Simulation summary

Task: estimate the RPBE ΔSCF on r2SCAN+rVV10 geometries result for a surface Ta atom (bonded to 5 N, and to P of the adsorbate; 0.6 Å below the adsorbate-free surface's top heavy atom) beside intact adsorbed PH3 on distorted cubic TaN(100) without adsorbates (adsorbed at a surface density of 0.65 × 10¹⁴ per cm²) (remark: its lab check passed, but had no case like this; the thin slab distorts; the surface is metastable, as it has a lower form; the slab is probably too thin, so it may be 0.4 eV off; its calibration, in a metal, may not carry over).
Answer: Ta 4f7/2 XPS peak position on a Fermi-referenced binding-energy scale calibrated with one measured line 23.67 eV